compound	symmetry	system	theory	result
Cu$_{7}$Se$_{4}$	Cmm2	-	r2SCAN	ΔH$_{f}$ -0.1 eV per atom
TiRh$_{3}$Al$_{2}$	Cmmm	-	r2SCAN-L	density 8.16 g/cc
Co$_{3}$NiSi$_{8}$	Pm-3m	neutral vacancy on the Si sublattice	r2SCAN with the RPA's correction	RPA-corrected E$_{vac}$ (most electronegative element) 2.07 eV
Zn$_{19}$Ge(CN$_{2}$)$_{20}$	P1	-	r2SCAN	calculated bandgap 3.4 eV
W$_{3}$P	P4/nmm	(001) slab	r2SCAN	surface formation energy 0.8 J m-2
SbSeBr	P2$_{1}$/m	(20-1) slab	r2SCAN+D4	surface formation energy 0.2 J m-2
Sc7Ga(AsO4)8	C2/m	neutral O vacancy	r2SCAN	M$_{tot}$(with vacancy) − M$_{tot}$(pristine) 0.00 μ_B
ZrTa4S	P4/nmm	-	r2SCAN	compression modulus 123 GPa
Ta$_{3}$AuC$_{2}$	P6$_{3}$/mmc	-	PBEsol	compression modulus 257 GPa
Li$_{2}$Sc$_{2}$Hf$_{5}$N$_{8}$	P-3m1	-	r2SCAN	compression modulus 210 GPa
Zr$_{3}$ON$_{3}$	I-43m	-	r2SCAN	compression modulus 146 GPa
FeIn$_{2}$CrO$_{6}$	Ibca	-	HSE06 (on a learned potential's structures, which DFT didn't relax again where its forces were small, with any size correction from that potential's own relaxations, and in HSE06's lattice)	copper interstitial migration energy along the most favorable pathway (HSE06) 0.59 eV